First-principles data

FeCo4Ge (C2/m) by r²SCAN → elastic stiffness constant C46 3.1 GPa
Ga1 Hf2 Te4 (No. 12) by r2SCAN+rVV10 → optical dielectric constant (real part, 633 nm) 3.3, optical dielectric constant (imaginary part, 633 nm) 10